DFT results

Q: What does rVV10 give for monoclinic C$_{4}$Cl$_{6}$Ge$_{2}$O$_{4}$Ru in P2$_{1}$/c (at 4 GPa) (remark: doubtful)?
A: The electron effective mass m* is 3.24 mₑ.

Q: What does r2SCAN give for tetragonal HgLi$_{3}$Ir$_{8}$Ge$_{4}$ in I4/mmm?
A: The D$_{calc}$ is 15.29 g/cm³, the average nearest-neighbor distance is 2.564 Å, the unit-cell edge length a is 6.036 Å, the unit-cell edge length c is 12.22 Å and the mean distance between the mercury site and the 8 closest atoms is 2.709 Å.

Task: estimate the HSE06 result for Ti10ON in P-1 (+1% uniaxial strain along [001]).
Answer: theoretical E$_{g}$ 0.00 eV

Task: estimate the MACE-MPA-0 (machine-learned potential) result for monoclinic AlGaMgS$_{3}$Se in Cc.
Answer: average volume per atom 23.6 Å^3/atom

Task: estimate the HSE12s result for tetragonal TaBa$_{2}$O$_{4}$ in I4/mmm (-0.8% uniaxial strain along [001]).
Answer: average volume per atom 15.7 Å^3/atom

Q: What does PBEsol+D3 give for cubic Bi$_{2}$SnZn in Fm-3m?
A: The theoretical E$_{g}$ is 0.00 eV.

Q: What does GFN1-xTB (tight binding) give for cubic Pd$_{7}$Ir in Fm-3m?
A: The bulk modulus B is 158 GPa.

Q: What does PET-OMat-S (machine-learned potential) give for HfFe4Zr in F-43m (+1% uniaxial strain along [001])?
A: The strain energy per atom is 0.618 meV per atom and the uniaxial stress (tension positive) is 1.395 GPa.

Task: estimate the r2SCAN result for tetragonal Ba$_{5}$Se$_{4}$Te in I4/m.
Answer: D$_{calc}$ 4.919 g/cm³, average nearest-neighbor distance 3.298 Å, unit-cell edge length a 10.64 Å, unit-cell edge length c 6.745 Å and mean distance between the barium site and the 6 closest atoms 3.367 Å

Q: What does SOGGA give for orthorhombic NiPdCo in Imm2?
A: The density of electronic states g(E) within roughly 0.2 eV on either side of the Fermi level is 0.917 states/eV per atom, the average v$_{F}$ is 3.203 10⁵ m/s, the spin polarization P close to the Fermi level is -68.72 % and the largest local magnetic moment (spin contribution) is 1.860 μ_B.

Task: estimate the PET-OMat-S (machine-learned potential) result for orthorhombic Rh$_{5}$Ta in Cmmm (+0.5% biaxial strain in the (010) plane).
Answer: average volume per atom 14.7 Å^3/atom

Task: estimate the rVV10 result for monoclinic MoTa$_{2}$S$_{5}$Se in Cm.
Answer: average volume per atom 19.9 Å^3/atom

Q: What does PBEsol give for orthorhombic Cu$_{2}$SiS$_{2}$Te in Imm2 (remark: without LO-TO splitting)?
A: The highest optical phonon frequency at Γ is 511 cm⁻¹.

Q: What does HSE06+D3 give for rhombohedral BSe (boron monoselenide) in R-3m (at 3 GPa)?
A: The electron effective mass m* is 0.32 mₑ.

Q: What does LDA give for tetragonal PbAu$_{5}$Ge in P4/mmm?
A: The ΔH$_{f}$ is 0.03 eV/atom.

Task: estimate the CHGNet 0.3.0 (machine-learned potential) result for orthorhombic RuSb in Pnma (+2.4% biaxial strain in the (010) plane) (remark: doubtful: it relaxed to a cell whose proportions differ from the given one's by over 8%).
Answer: strain energy per atom 4.145 meV per atom and direction-averaged in-plane stress σ$_{ip}$ (positive for tension) 1.509 GPa

Q: What does PET-OMAD-S (machine-learned potential) give for tetragonal Ru$_{2}$CaBGe$_{2}$ in P4/mmm?
A: The lowest q = 0 optical phonon frequency ν$_{opt}$ (minus sign if imaginary) is 113.1 cm⁻¹.

Q: What does PBEsol give for cubic Cu$_{7}$Hg in Fm-3m?
A: The theoretical E$_{g}$ is 0.00 eV.

Q: What does PBEsol give for monoclinic RhCuAg$_{2}$Co$_{2}$ in C2/m?
A: The density of electronic states g(E) within roughly 0.4 eV on either side of the Fermi level is 0.975 states/eV per atom, the spin polarization P close to the Fermi level is -60.06 % and the largest local magnetic moment (spin contribution) is 1.844 μ_B.

Task: estimate the PBEsol result for cubic VCdF$_{6}$ in Fm-3m (spins alternating (111) planes).
Answer: average volume per atom 16.6 Å^3/atom

Task: estimate the rev-vdW-DF2 result for trigonal TiHfAsSb in P3m1 (P3m1 order with 38% unlike pairs) (remark: doubtful: it includes the strain energy of another functional's geometry).
Answer: E − E(P63mc ordering) -111.7 meV per atom

Q: What does r2SCAN give for monoclinic SnPb$_{7}$S$_{6}$Se$_{2}$ in P2/m (-1.5% biaxial strain in the (100) plane)?
A: The strain energy per atom is 4.346 meV per atom and the direction-averaged in-plane stress σ$_{ip}$ (positive for tension) is -1.688 GPa.

Q: What does LDA give for tetragonal HfSi$_{5}$N$_{8}$ in I-4 (+3% biaxial strain in the (001) plane)?
A: The theoretical E$_{g}$ is 3.19 eV.

Q: What does PET-OMAD-S (machine-learned potential) give for cubic Ag$_{4}$YBa in F-43m?
A: The ΔH$_{f}$ is -0.08 eV/atom.

Q: What does AM05 give for hexagonal InPt$_{2}$ in P6$_{3}$/mmc?
A: The density of electronic states g(E) within roughly 0.2 eV on either side of the Fermi level is 0.311 states/eV per atom.

Task: estimate the PBEsol result for orthorhombic Be$_{2}$Cd$_{3}$Te$_{5}$ in Imm2.
Answer: bulk modulus B 48 GPa

Task: estimate the GW (G0W0@HSE06) result for SiO2 in P1.
Answer: theoretical E$_{g}$ 9.57 eV
In the lab, SiO2 (α-quartz, P3121) shows a band gap of 8.9 eV.

Task: estimate the PBEsol result for cubic ReU$_{3}$O$_{12}$ in Im-3m (+2.25% biaxial strain in the (110) plane, other dimensions held).
Answer: average nearest-neighbor distance 1.982 Å, shortest Re–neighbor distance in the first coordination shell 1.864 Å and maximum first-shell bond length around rhenium 1.934 Å

Q: What does PET-OMat-S (machine-learned potential) give for monoclinic Sn$_{4}$Ag$_{2}$Ni in C2/m?
A: The lowest q = 0 optical phonon frequency ν$_{opt}$ (minus sign if imaginary) is 46.66 cm⁻¹.

Q: What does PBEsol+SOC give for tetragonal MnAg$_{2}$SiSe$_{4}$ in I-4?
A: The largest local magnetic moment (spin contribution) is 4.177 μ_B and the maximum on-site orbital magnetic moment (absolute value) is 0.011 μ_B.

Q: What does BEEF-vdW give for orthorhombic Al$_{5}$RhNi$_{2}$ in Imm2?
A: The average volume per atom is 13.6 Å^3/atom.

Q: What does r2SCAN give for CsRbCa2P2 in P4mm?
A: The average volume per atom is 34.1 Å^3/atom.